Computed values

Zr5C2N3 (space group I4/mmm) by GGA-PBEsol (remark: without LO-TO splitting) => top optical phonon 569 cm⁻¹
hexagonal Au5Sc (space group P-62m) by PET-OMAD-S (machine-learned potential) (remark: without LO-TO splitting) => top optical phonon 214 cm⁻¹
Hf2TaC2N (space group P3m1) by MACE-MPA-0 (machine-learned potential) (remark: without LO-TO splitting) => top optical phonon 579 cm⁻¹
Ca3FeN3 (space group Cmcm) by GGA-PBEsol (remark: without LO-TO splitting) => top optical phonon 707 cm⁻¹
tetragonal AgTaHf (space group P4/nmm) by PET-OMat-S (machine-learned potential) (remark: without LO-TO splitting) => top optical phonon 166 cm⁻¹
In2TeSe (space group R-3m) by PET-MAD-S 1.6 (machine-learned potential) (remark: without LO-TO splitting) => top optical phonon 128 cm⁻¹
rhombohedral Np2NSb (space group R-3m) by MACE-MPA-0 (machine-learned potential) (remark: without LO-TO splitting) => top optical phonon 316 cm⁻¹
rhombohedral SnCdCl6 (space group R-3) by GGA-PBEsol (remark: without LO-TO splitting) => top optical phonon 304 cm⁻¹
tetragonal GaAuMg2Se4 (space group I-42m) by GGA-PBEsol (remark: without LO-TO splitting) => top optical phonon 282 cm⁻¹
monoclinic SnInSr2 (space group P21/m) by MACE-MPA-0 (machine-learned potential) (remark: without LO-TO splitting) => top optical phonon 122 cm⁻¹
rhombohedral ZnNiPd2Sc4 (space group R-3m) by PET-OMat-S (machine-learned potential) (remark: without LO-TO splitting) => top optical phonon 235 cm⁻¹
BaCaCu2Si2 (space group P-3m1) by GGA-PBEsol (remark: without LO-TO splitting) => top optical phonon 305 cm⁻¹
tetragonal Zn2CdSeTe2 (space group I-4m2) by PET-OMat-S (machine-learned potential) (remark: without LO-TO splitting) => top optical phonon 185 cm⁻¹
CdZn3Se2Te2 (space group P3m1) by SevenNet-0 (machine-learned potential) (remark: without LO-TO splitting) => top optical phonon 195 cm⁻¹
monoclinic RbCsO2Cl (space group Cm) by MACE-MPA-0 (machine-learned potential) (remark: without LO-TO splitting) => top optical phonon 1121 cm⁻¹
hexagonal ordered Ba0.5Ca0.5As (space group P-6m2) by PET-OMAD-S (machine-learned potential) (remark: without LO-TO splitting) => top optical phonon 217 cm⁻¹